Simulation summary

crystal; case; method; remark; infrared intensity (per cell, summed over both in-plane directions) [km/mol]
clean 2×1-reconstructed Si(001) surface; band of the scissor of SiH2 bonded to two Ge (one mode per cell) at the reacting site after the step SiH2(g) → SiH2* (at the two atoms of one dimer (bare Ge and bare Ge)), 2.4 nm² cell; DFT (PBEsol); "not checked against measurements; the product may have lower forms; rough, from few k-points"; 8.8